Calculations on Na₂CaNiF₆ (P2₁/c) with r2SCAN+U yield a quadrupole coupling size (Ca) of 1.27 MHz, a highest NQR line (Ca) of 0.264 MHz, a field gradient Vzz (Ni) of -1.07 ×10²¹ V/m², a field gradient's asymmetry (Ni) of 0.58, a quadrupole coupling size (Ni) of 4.19 MHz and a highest NQR line (Ni) of 2.21 MHz.

With r2SCAN+rVV10, we obtain for CaLa₃Se₄ (Cmmm) a nearest neighbours (Ca–Se) of 2.96 Å and a nearest neighbours (La–Se) of 3.02 Å.

Calculations on FeNi₂Pt (I4/mmm) with r²SCAN yield a sizes of spin moments (with spin-orbit coupling, Fe) of 3.26 μB, a sizes of spin moments (with spin-orbit coupling, Ni) of 0.83 μB, a sizes of spin moments (with spin-orbit coupling, Pt) of 0.37 μB and a net spin moment (with spin-orbit coupling) of 5.03 μB per formula unit.

With r²SCAN, we obtain for Sr₂Ag₄Zn₃In (P4̄m2) an elastic constant (C11) of 69.9 GPa, an elastic constant (C12) of 42.6 GPa, an elastic constant (C13) of 55.5 GPa, an elastic constant (C33) of 75.2 GPa, an elastic constant (C44) of 20.3 GPa and an elastic constant (C66) of 14.1 GPa.

Calculations on K₂TcBrCl₅ (I4mm) with r2SCAN+rVV10 shifted to the HSE06 gap yield a refractive index at 589 nm (across c) of 1.99 and a refractive index at 589 nm (along c) of 2.06.

With r²SCAN, we obtain for Bi3InMo2O12 (C2/c) an elastic constant (C46) of -1.3 GPa.

Calculations on VMo₂ (I4/mmm) with r²SCAN yield an elastic constant (C11) of 452 GPa, an elastic constant (C12) of 144 GPa, an elastic constant (C13) of 151 GPa, an elastic constant (C33) of 449 GPa, an elastic constant (C44) of 78.3 GPa and an elastic constant (C66) of 81.0 GPa.

Calculations on BaNbO2N (P4/mmm) with r2SCAN+SOC yield a valence spin splitting of 0.00 meV, a valence spin splitting coefficient α of 0.00 eV Å, a conduction spin splitting of 0.00 meV and a conduction spin splitting coefficient α of 0.00 eV Å.

Calculations on Cs2Bi8Se13 (P21/m) with r2SCAN+rVV10 yield a band centre from the valence band top (filled shells, Se 4p) of -2.33 eV.

With HSE, we obtain for Pr₅As₂O₁₀Cl (C2/m) (remark: 4f levels left out) a calculated band gap of 4.43 eV.

Calculations on SrY2Mg3 (P4/mmm) with r²SCAN yield a nearest neighbours (Y–Mg) of 3.30 Å and a nearest neighbours (Sr–Mg) of 3.62 Å.

Calculations on ScCu₄Al (F4̄3m) with r²SCAN (remark: metallic, and in good metals electrons carry most of the heat) yield a bulk over shear modulus of 2.02, a longitudinal sound speed of 5.82 km/s, a transverse sound speed of 3.18 km/s, a mean sound speed of 3.54 km/s, a Debye temperature of 442 K and a minimum lattice thermal conductivity of 1.2 W/(m K).